We ran HSE06 hybrid DFT on a (100) slab of LiAg3Cl4 (I-42m, No. 121) (d_slab = 5.8 Å) and found that its specific surface energy is 0.3 J m⁻².
We ran r2SCAN+rVV10 on a (111) slab of Ni8N (Fm-3m, No. 225) (d_slab = 8.2 Å) and found that its specific surface energy is 2.4 J m⁻².
When a (11-20) slab of CuZnAs (P6_3mc, No. 186) (d_slab = 4.1 Å) is calculated with DFT (PBEsol), the specific surface energy is 0.5 J m⁻².
When a (110) slab of Y8Zn2In (C2/m, No. 12) (d_slab = 14.4 Å) is calculated with DFT (PBEsol), the specific surface energy is 1.1 J m⁻².
We ran SevenNet-0 (machine-learned potential) on a (001) slab of Mg4Sn3 (Immm, No. 71) (d_slab = 11.3 Å) and found that its specific surface energy is 0.5 J m⁻².
We ran HSE06 hybrid DFT on a (11-20) slab of ordered Cd0.8Zn0.2Se (R3m, No. 160) (d_slab = 8.5 Å) and found that its specific surface energy is 0.3 J m⁻².
When the (110) surface of Mg5Sc4 (I4/mmm) (13.3 Å film) is calculated with DFT (PBEsol), the specific surface energy is 1.3 J m⁻².
We ran SevenNet-0 (machine-learned potential) on the (11-20) surface of ScAgSn (P-6m2) (7.0 Å film) and found that its specific surface energy is 0.9 J m⁻².
When a (11-20) slab of Zr2N2S (P-3m1, No. 164) (d_slab = 5.4 Å) is calculated with WC (remark: doubtful: it includes the strain energy of another functional's geometry), the specific surface energy is 1.8 J m⁻².
We ran DFT-LDA on a (110) slab of Zr4Zn3Al (P4/mmm, No. 123) (d_slab = 8.6 Å) (remark: doubtful: it includes the strain energy of another functional's geometry) and found that its specific surface energy is 1.9 J m⁻².
When the (001) surface of rock-salt SrS (Fm-3m) (9.0 Å film) is calculated with DFT (PBEsol), the specific surface energy is 0.4 J m⁻².
When a (010) slab of lead(II) oxide (P2_12_12_1, No. 19) (d_slab = 8.2 Å) is calculated with DFT (PBEsol) (remark: doubtful: a label or description may not fit the structure that was computed), the specific surface energy is 0.3 J m⁻².
When a (110) slab of pyrite-type rhodium dioxide (d_slab = 6.8 Å) is calculated with DFT (PBEsol), the specific surface energy is 1.9 J m⁻².
When a (010) slab of In2AlSb3 (Cm, No. 8) (d_slab = 5.8 Å) is calculated with PET-OMat-S (machine-learned potential), the specific surface energy is 0.2 J m⁻².
We ran HSE06 hybrid DFT on a (10-10) slab of YCuZn (P-62m, No. 189) (d_slab = 12.2 Å) (remark: doubtful: it includes the strain energy of another functional's geometry) and found that its specific surface energy is 1.5 J m⁻².
When a (001) slab of AgSn2Bi (Cmcm, No. 63) (d_slab = 8.5 Å) is calculated with DFT (PBEsol), the specific surface energy is 0.6 J m⁻².
We ran PET-OMAD-S (machine-learned potential) on a (010) slab of Cu2CdSiSSe3 (Cm, No. 8) (d_slab = 4.0 Å) and found that its specific surface energy is 0.5 J m⁻².
We ran PET-OMAD-S (machine-learned potential) on a (100) slab of Zr2Sb (I4/mmm, No. 139) (d_slab = 10.2 Å) and found that its specific surface energy is 1.6 J m⁻².
We ran DFT (PBEsol) on the (100) surface of TaNiP (Pnma) (12.1 Å film) and found that its specific surface energy is 2.8 J m⁻².
When a (11-20) slab of BaNiCu2 (R3m, No. 160) (d_slab = 6.3 Å) is calculated with SevenNet-0 (machine-learned potential), the specific surface energy is 0.8 J m⁻².
When a (110) slab of CuAl4 (I4/mmm, No. 139) (d_slab = 8.0 Å) is calculated with r2SCAN meta-GGA, the specific surface energy is 1.2 J m⁻².
We ran HSE06 hybrid DFT on a (100) slab of Mg2YAu (Cmcm, No. 63) (d_slab = 10.9 Å) (remark: doubtful: it includes the strain energy of another functional's geometry) and found that its specific surface energy is 1.1 J m⁻².
When the (100) surface of PtNi4Cu4 (I4/mmm) (7.6 Å film) is calculated with MACE-MPA-0 (machine-learned potential), the specific surface energy is 2.0 J m⁻².
We ran rev-vdW-DF2 on a (010) slab of HfPtSi (P2_1/m, No. 11) (d_slab = 7.8 Å) (remark: doubtful: it includes the strain energy of another functional's geometry) and found that its specific surface energy is 2.6 J m⁻².